| Formula | Symmetry | System | Theory | out-of-plane strain ε_⊥ for the (001) orientation [%] |
|---|---|---|---|---|
| tetragonal Be2SnGeAs4 | I-4 | +2% (001) biaxial strain | HSE | -1.488 |
| Ti3Co2Cu | P4/mmm | -3% biaxial strain in the (001) plane | r²SCAN | 3.399 |
| AlBAs2 | P-4m2 | +1.5% biaxial strain in the (001) plane | HSE | -0.976 |
| Ga2Te3 | I41md | +1.5% biaxial strain in the (001) plane | r²SCAN | -0.673 |
| tetragonal BeGaAlSe4 | I-4 | -0.8% (001) biaxial strain | HSE | 0.718 |
| tetragonal BaS3 (barium trisulfide) | P-42_1m | +1% (001) biaxial strain | HSE | -0.582 |
| tetragonal V7Cr | I4/mmm | +1.5% (001) biaxial strain | r²SCAN | -1.567 |
| chalcopyrite zinc germanium diphosphide | - | +3.6% (001) biaxial strain | r²SCAN | -3.245 |
| D022 TaNi3 | I4/mmm | -2.4% biaxial strain in the (001) plane | r²SCAN | 2.404 |
| CoGa2Se4 | I-42m | +1.5% biaxial strain in the (001) plane | HSE | -1.397 |
| tetragonal GaAl2BN4 | I-42m | -2% (001) biaxial strain | r²SCAN | 1.865 |
| Cu2CrS4 | P-42m | +1% biaxial strain in the (001) plane | r2SCAN+rVV10 | -0.527 |
| tetragonal TaVTi4Ga2 | I4/mmm | +2% (001) biaxial strain | r²SCAN | -2.694 |
| RbNa2SbO4 | I-42m | +1% biaxial strain in the (001) plane | r²SCAN | -1.123 |
| tetragonal TiIrRhIn | I-4m2 | -0.5% (001) biaxial strain | r²SCAN | 0.542 |
| tetragonal BaNiSn3 | I4mm | -1% (001) biaxial strain | r²SCAN | 0.718 |
| CdZnSnSe4 | I-4 | +2% biaxial strain in the (001) plane | r²SCAN | -2.264 |
| tetragonal Ga2AlNP2 | I-4m2 | -3.6% (001) biaxial strain | r²SCAN | 3.447 |
| tetragonal ordered Sr0.5Ca0.5S | P4/mmm | +3% (001) biaxial strain | r²SCAN | -0.943 |
| tetragonal ordered Mg0.5Cd0.5Se | P-4m2 | -3.6% (001) biaxial strain | r²SCAN | 4.972 |
| Sn2Ge2S3Se | Cm | +1% biaxial strain in the (001) plane | GGA-PBEsol | -0.647 |
| tetragonal CaZrIr2 | P4/mmm | -1.5% (001) biaxial strain | r²SCAN | 1.229 |
| tetragonal HfZr2Cu | P4/mmm | +0.8% (001) biaxial strain | r²SCAN | -0.919 |
| tetragonal CaAgZnSi2 | I-4m2 | -1.5% (001) biaxial strain | r²SCAN | 0.993 |